Computed values

Task: estimate the GGA-PBEsol result for PtPdAgMg [No. 47].
Answer: Voigt-Reuss-Hill Poisson ratio ν$_{VRH}$ 0.325, v$_{L}$ (polycrystal) 4.444 km s⁻¹, polycrystalline shear wave velocity 2.264 km s⁻¹ and elastic Debye temperature θ$_{D}$ 303.2 K

Task: estimate the HSE06+D3(BJ) result for Mo$_{3}$HfS$_{7}$Te [No. 156].
Answer: bulk modulus K 67 GPa

Task: estimate the GGA-PBEsol result for InGa$_{4}$As$_{4}$Bi [No. 44].
Answer: frequency of the lowest Γ-point optical mode (negative values denote imaginary frequencies) 31.81 cm^-1, directionally averaged lattice thermal conductivity κ$_{L}$ at 300 K 8.104 W m-1 K-1 and lattice thermal conductivity (κ$_{xx}$ + κ$_{yy}$ + κ$_{zz}$)/3 at 300 K with one isotope per element 8.160 W m-1 K-1

Q: What does PET-MAD-S 1.6 (machine-learned potential) give for Hf$_{2}$In$_{2}$N [No. 166]?
A: The elastic tensor component C$_{44}$ is 49.69 GPa, the Voigt-Reuss-Hill Poisson ratio ν$_{VRH}$ is 0.247, the v$_{L}$ (polycrystal) is 4.183 km s⁻¹, the polycrystalline shear wave velocity is 2.424 km s⁻¹ and the elastic Debye temperature θ$_{D}$ is 302.2 K.